## NH2 adsorbed on Ru(0001) already carrying 5.9 Cl adatoms per square nanometre, 1.02 nm² cell
rev-vdW-DF2 results
shortest N-Ru distance (adsorbate N, surface Ru): 2.06 angstrom
d(N–H) in the adsorbate: 1.02 angstrom